* MgCdZnSe3 (10-10) surface (space group P6_3mc, No. 186), d_slab = 7.2 Å: HISS electron affinity 3.6 eV
* LiH2N, Ni substituting for Li in a sheet, 12.5% Ni: r2SCAN meta-GGA (remark: doubtful) electron affinity 1.4 eV
* SnGeO4 (space group C2/m), (001) surface, 14.8 Å film: r2SCAN meta-GGA electron affinity 5.6 eV
* Li2TiN2 (space group P-3m1), (11-20) surface, 7.6 Å film: HSE06 hybrid DFT electron affinity 2.2 eV
* Hf2SnSe6 (space group C2/m, No. 12), 2D slab, 1-layer: rVV10 electron affinity 5.5 eV
* Li2O (lithium oxide) (space group P4_2/mnm, No. 136), (001) surface, d_slab = 10.7 Å: EV93 electron affinity 1.6 eV
* Rb2MgCl2Br2 (001) surface (space group I4/mmm, No. 139), d_slab = 8.4 Å: DFT (PBEsol) electron affinity 1.6 eV
* ZrOTe (space group P4/nmm), sheet, 2 layers: HSE06+D3 electron affinity 4.2 eV